Relaxed structures from a DFT study of a free-standing 3.12 nm thick (111) film of AuAl2 (Fm-3m); 27 atomic layers, both faces Al-terminated and cut 0.87 Å above the next Au layer

They can include metastable forms, forms that only their symmetry keeps from distorting, and reference structures, such as a clean host or a free molecule. Many lattices were held, and may come from another functional.

A film (18 Al and 9 Au atoms), relaxed in PBEsol:
27
Lattice="4.2457 0 0 2.1228 3.6769 0 0 0 44.5" pbc="T T F"
Al 2.123 1.226 7.625
Au 0 0 8.35
Al 4.246 2.451 9.228
Al 0 0 10.948
Au 4.246 2.451 11.851
Al 2.123 1.226 12.701
Al 4.246 2.451 14.451
Au 2.123 1.226 15.315
Al 0 0 16.18
Al 2.123 1.226 17.928
Au 0 0 18.779
Al 4.246 2.451 19.651
Al 0 0 21.378
Au 4.246 2.451 22.25
Al 2.123 1.226 23.122
Al 4.246 2.451 24.849
Au 2.123 1.226 25.721
Al 0 0 26.572
Al 2.123 1.226 28.32
Au 0 0 29.185
Al 4.246 2.451 30.049
Al 0 0 31.799
Au 4.246 2.451 32.649
Al 2.123 1.226 33.552
Al 4.246 2.451 35.272
Au 2.123 1.226 36.15
Al 0 0 36.875

A film (18 Al and 9 Au atoms), relaxed in r2SCAN:
27
Lattice="4.2457 0 0 2.1228 3.6769 0 0 0 44.5" pbc="T T F"
Al 2.123 1.226 7.675
Au 0 0 8.368
Al 4.246 2.451 9.214
Al 0 0 10.964
Au 4.246 2.451 11.843
Al 2.123 1.226 12.69
Al 4.246 2.451 14.444
Au 2.123 1.226 15.3
Al 0 0 16.171
Al 2.123 1.226 17.909
Au 0 0 18.772
Al 4.246 2.451 19.653
Al 0 0 21.381
Au 4.246 2.451 22.25
Al 2.123 1.226 23.119
Al 4.246 2.451 24.847
Au 2.123 1.226 25.728
Al 0 0 26.591
Al 2.123 1.226 28.329
Au 0 0 29.2
Al 4.246 2.451 30.056
Al 0 0 31.81
Au 4.246 2.451 32.657
Al 2.123 1.226 33.536
Al 4.246 2.451 35.286
Au 2.123 1.226 36.132
Al 0 0 36.825
